Calculations on the reaction [C2H3O2]* + Ru(EtCp)(NC4H4) → EtCp* + [C2H3O2]Ru(NC4H4) (Ru(EtCp)(NC4H4) = (ethylcyclopentadienyl)(pyrrolyl)ruthenium) at a full inhibitor layer of acetic acid (bound by AcOH + OH* → C2H3O2* + H2O; 3.4 per nm²), less one molecule per cell, on OH-terminated amorphous SiO2 (4.1 OH nm⁻²) (surface cell area 1.45 nm², p = 10 Pa) with transition-state theory on optB88-vdW//r2SCAN+rVV10 (remark: not checked against measurements; from a constrained structure, not a true saddle; one patch of a glass that a learned potential made; the slab has a lower form; with estimated vibrations) yield a log10 of the site-normalized net reaction rate in s⁻¹ at 150 °C, with competing channels neglected of -27.7, a log10 of the site-normalized net reaction rate in s⁻¹ at 250 °C, with competing channels neglected of -22.3 and a log10 of the site-normalized net reaction rate in s⁻¹ at 350 °C, with competing channels neglected of -18.9.